First-principles data

When Ti4C3N [R-3m, No. 166] ((0001)-plane biaxial strain: +1.5%) is calculated with AM05, the D(E) averaged from about 0.2 eV below to about 0.2 eV above E_F is 0.198 states/eV per atom, the elastic strain energy is 7.973 meV/atom and the avg. in-plane stress (+ = tension) is 8.729 GPa.
When NbTaCo2 [P4/mmm] is calculated with WC (remark: doubtful), the D(E) averaged from about 0.2 eV below to about 0.2 eV above E_F is 0.956 states/eV per atom and the degree of spin polarisation around E_F is 4.59 %.
We ran PBE+D3(BJ) on VAsCl [P3m1, No. 156] and found that its D(E) averaged from about 0.2 eV below to about 0.2 eV above E_F is 0.708 states/eV per atom, its degree of spin polarisation around E_F is -12.47 % and its max. atomic spin moment m_s is 0.482 Bohr magnetons.
When AgNS2 [Imm2, No. 44] is calculated with optB88-vdW, the D(E) averaged from about 0.2 eV below to about 0.2 eV above E_F is 0.425 states/eV per atom and the average band velocity magnitude at E_F is 4.508 10⁵ m/s.
When TaMoSe4 [Cm, No. 8] ((100)-plane biaxial strain: +2%) is calculated with optB88-vdW, the D(E) averaged from about 0.2 eV below to about 0.2 eV above E_F is 0.524 states/eV per atom.
We ran DFT (r2SCAN) on ScSn3Ge4 [Pm-3m, No. 221] (remark: doubtful) and found that its D(E) averaged from about 0.2 eV below to about 0.2 eV above E_F is 0.590 states/eV per atom.
We ran DFT (PBEsol) on Mn2CoCuSb2 [P-4m2, No. 115] ((100)-plane biaxial strain: +3%) and found that its D(E) averaged from about 0.2 eV below to about 0.2 eV above E_F is 0.301 states/eV per atom, its degree of spin polarisation around E_F is 85.77 %, its max. atomic spin moment m_s is 3.636 Bohr magnetons, its elastic strain energy is 16.06 meV/atom and its avg. in-plane stress (+ = tension) is 4.962 GPa.
We ran DFT (PBE) on Si [P63/mmc] and found that its D(E) averaged from about 0.2 eV below to about 0.2 eV above E_F is 0.406 states/eV per atom.